When C15H11BrO (P-1, triclinic) is calculated with r2SCAN+rVV10, the average QTAIM charge of C is 0.03 e, the average QTAIM charge of H is 0.07 e, the average QTAIM charge of O is -1.19 e and the average QTAIM charge of Br is -0.11 e.
We ran DFT-r2SCAN on InCa2F7 (P2_1/c, monoclinic) and found that its average QTAIM charge of Ca is 1.72 e, its average QTAIM charge of In is 2.20 e and its average QTAIM charge of F is -0.80 e.
We ran r2SCAN+U on PaCrRa2O6 (Fm-3m, cubic) and found that its average QTAIM charge of Ra is 1.61 e, its average QTAIM charge of Cr is 1.88 e, its average QTAIM charge of Pa is 2.83 e and its average QTAIM charge of O is -1.32 e.
When C23H22BrN3O3 (P1, triclinic) is calculated with r2SCAN+rVV10, the average QTAIM charge of C is 0.20 e, the average QTAIM charge of H is 0.08 e, the average QTAIM charge of O is -1.20 e, the average QTAIM charge of N is -0.91 e and the average QTAIM charge of Br is -0.10 e.